At the PBE level, antimony at the selenium position in W$_{3}$MoS$_{7}$Se (space group #156) (1 in every 4 substituted) (remark: doubtful: the moment doesn't fit the electron count, so bands are partly filled on this k-mesh) shows a net spin moment of the cell of 0.618 μB and a largest spin moment on one atom of 0.150 μB.

According to PBE, boron at the carbon position in Si$_{5}$C (space group #156) (1 in every 4 substituted) has a substitution energy of -0.97 eV.

According to PBEsol, the (100) Zr$_{2}$N surface (space group #136) (10.7 Å slab) has a mean distance to the nearest neighbour of 2.223 Å, a distance between the film's outermost nuclei of 9.671 Å and a shortest distance between two atoms of 2.127 Å.

According to PBE, defect chalcopyrite CdAl$_{2}$Te$_{4}$ has a lattice constant a of 6.273 Å and a lattice constant c of 11.94 Å. When CdAl2Te4 (I-4) is measured, a = 6.011, c = 12.21 Å (defect chalcopyrite, 298 K, structure assignment uncertain).